With r2SCAN meta-GGA, we obtain for Al$_{2}$O$_{3}$ (space group R-3c) (corundum crystal structure, unconfined compression parallel to [2-1-10], other σ$_{ij}$ = 0) an Al-O bond length (most elongated or least shortened bond) under a compressive strain of 0% of 1.967 Å, an Al-O bond length (most elongated or least shortened bond) under a compressive strain of 0.8% of 1.973 Å, an Al-O bond length (most elongated or least shortened bond) under a compressive strain of 2% of 1.982 Å, an Al-O bond length (most elongated or least shortened bond) under a compressive strain of 4% of 2.000 Å, an Al-O bond length (most elongated or least shortened bond) under a compressive strain of 6% of 2.021 Å and an Al-O bond length (most elongated or least shortened bond) under a compressive strain of 8% of 2.051 Å.